Compound  Space group  System  Theory  Result
ordered PbSe0.8Te0.2  I4/mmm  -  HSE06  enthalpy of formation -0.56 eV/atom
KAgRuF6  P312  neutral Ag interstitial, 27-atom cell  r²SCAN  total spin moment ms of the cell 5 Bohr magnetons; highest spin magnetic moment among all atomic sites 1.134 Bohr magnetons
Al2AgAu2Mg (10-10) surface  P-3m1  15.5 Å film  BLYP  vacuum work function 4.11 eV
GaHf2C  R3m  Sn substitutional on Ga (SnGa), 1 in 7  PET-MAD-S 1.6 (machine-learned potential)  ΔE_sub -0.09 eV